Simulation summary

Si0.5Ge0.5(100), with OH on each dimer's Si and H on its Ge, on alternate sides of the row, Zr atom (in C8H25N4Zr; bonded to 4 N, and to O of the surface) of reacted Zr(NMe2)4 (turned into C8H25N4Zr (with H from the slab, on O)), coverage 0.82 per nm²
functional: r2SCAN+rVV10
remark: one random arrangement of the alloy; other products may be lower
minimum Zr–N bond length: 2.06 Å
largest bonded Zr–N distance: 2.54 Å
length of the Zr-O bond to the substrate: 2.03 Å
z coordinate relative to the highest non-hydrogen atom of the slab without adsorbate: 2.0 Å